DFT results

Q: What does r2SCAN give for tetragonal V4GaAl (P4/mmm)?
A: The Al 3p PDOS per atom integrated over occupied states is 2.5 and the centre of gravity of the occupied Al 3p states with respect to the Fermi energy is -2.73 eV.

Task: estimate the r2SCAN+rVV10 result for orthorhombic titanium tritelluride (Cmcm).
Answer: Ti 3d PDOS per atom integrated over occupied states 2.9, centre of gravity of the occupied Ti 3d states with respect to the Fermi energy -1.93 eV, Te 5s PDOS per atom integrated over occupied states 1.9, centre of gravity of the occupied Te 5s states with respect to the Fermi energy -11.29 eV, Te 5p PDOS per atom integrated over occupied states 4.2 and centre of gravity of the occupied Te 5p states with respect to the Fermi energy -2.96 eV